| crystal | case | method | remark | bulk energy of the parent phase with respect to monoclinic P21/c bulk [meV per cation] |
|---|---|---|---|---|
| Pca2_1 Hf₀.₅Zr₀.₅O₂ (011) slab in vacuum (8 cation layers) | polar axis c, Hf and Zr in alternate planes, with 1 × (3 O replaced by 2 N) on each face per 37 Å² cell | one-shot HSE06 on r²SCAN+rVV10 orbitals and geometries | not checked against measurements | 66.1 |
| T-phase (P42/nmc) HfO₂ (112) film with 8 layers of metal ions and vacuum on both sides | indices based on a 3.6 × 3.6 × 5.2 Å unit cell, bare surfaces | HSE06 on r²SCAN+rVV10 geometries | not checked against measurements | 154.7 |
| free-standing ZrO₂ slab (parent phase: non-polar orthorhombic Pbcn, orientation: (001), cation layers: 4) | indices based on a 5.0 × 5.6 × 5.2 Å unit cell, bare surfaces | one-shot HSE06 on r²SCAN+rVV10 orbitals and geometries | not checked against measurements | 108.6 |